{"formula": "Cu", "sg": "Fm-3m", "case": "decohesion at a (111) layer of rhodium atoms substituting for copper, Γ_Rh = 4.52 nm⁻² (1 per 4 primitive 2D cells), cell charge q = 0, cleaved between atomic planes spaced by 2.06 Å", "xc": "PBEsol on rescaled r²SCAN geometries", "remark": "not checked against measurements", "relaxed work of separation (both faces together) [J/m²]": 3.45}
{"formula": "V3GeC", "sg": "Cmcm", "case": "crystal structure from r2SCAN, cell edges a, c, b in order of increasing length", "xc": "LAK", "mean Fermi velocity [×10⁵ m/s]": 3.04}